| formula | case | method | remark | common logarithm of the rate coefficient for the reverse process (per second) at 400 °C |
|---|---|---|---|---|
| clean tungsten (110) surface | reaction MoF6 → MoF5* + F* at a full inhibitor layer of pyridine (bound by pyridine → C5H4N* + ½ H2; 4.7 per nm²), surface cell area 1.48 nm², p = 10 Pa | transition-state theory on r2SCAN+rVV10 | not checked against measurements; each molecule is taken to wait as the bound ion; from a constrained structure, not a true saddle; other bonds change too; the inhibitors move aside, over an unknown barrier; the top may be a constrained point on the way into the layer; with estimated vibrations | 7.4 |